First-principles data

## ThTa2O7 in P-1, V_Th^0 center, 40-atom supercell, elemental reference states
DFT (PBEsol) results
remark: doubtful: it relaxed to a cell whose proportions differ from the given one's by over 8%
defect formation energy: 17.25 eV

## Nb6CP2 in C2/m, neutral Nb vacancy (14-fold site), 27-atom cell, from the pure elements
optB88-vdW results
remark: doubtful: it includes the strain energy of another functional's geometry
defect formation energy: 3.08 eV

## K2NaAg3C6N6 in P-31m, Ag_i^0 center, 54-atom supercell, elemental reference states
DFT (PBEsol) results
defect formation energy: 1.77 eV

## Ba2Mg3Al in R-3m, neutral Al vacancy, 24-atom cell, from the pure elements
MS1 results
remark: doubtful: it includes the strain energy of another functional's geometry
defect formation energy: 0.83 eV

## PdAl3 in Pnma, neutral Al vacancy (site 2 of 2), 32-atom cell, Pd-rich
DFT (PBEsol) results
remark: doubtful
defect formation energy: 0.76 eV

## SnGe13 in Cm, neutral Ge vacancy (site 3 of 13), 42-atom cell, Ge-rich
DFT (PBEsol) results
remark: doubtful
defect formation energy: 2.06 eV

## LiYB4H16 in P-42m, V_B^0 center, 44-atom supercell, elemental reference states
rev-vdW-DF2 results
defect formation energy: 2.67 eV

## LiScAs2O7 in C2, V_O^0 center (site 2 of 4), 33-atom supercell, elemental reference states
DFT (PBEsol) results
defect formation energy: 2.17 eV

## Y10In3Te3 in P-62m, neutral In-on-Y antisite (next to 2 In, 3 Te and 10 Y), 32-atom cell, from the pure elements
DFT (LDA) results
remark: doubtful: it includes the strain energy of another functional's geometry
defect formation energy: 1.03 eV

## Sn4Si4CGe7 in Pm, V_Ge^0 center (site 2 of 7), 32-atom supercell, elemental reference states
DFT (r2SCAN) results
defect formation energy: 2.55 eV

## HfCrPt6 in P4/mmm, neutral Pt vacancy (next to 2 Cr, 2 Hf and 8 Pt), 32-atom cell, from the pure elements
DFT (r2SCAN) results
defect formation energy: 1.92 eV

## Nb2CrPt9 in P4/mmm, V_Nb^0 center, 24-atom supercell, elemental reference states
DFT (PBEsol) results
defect formation energy: 2.69 eV